First-principles data

1. octafluorocyclobutane adsorbed on bare TiN(111), ending in Ti, coverage 1.08 per nm², intact: r2SCAN+rVV10 (remark: the slab's magnetism is unchecked; the slab's magnetism is probably much exaggerated; at best metastable, as a reacted form is lower in r2SCAN+rVV10) minimum nonbonded F(ads)···Ti(surf) distance 3.12 Å
2. octafluorocyclobutane adsorbed on fluorinated anatase TiO2(101), with 5.2 terminal F and 5.2 bridging F per nm², coverage 0.86 per nm², intact: r2SCAN+rVV10 minimum nonbonded F(ads)···Ti(surf) distance 3.42 Å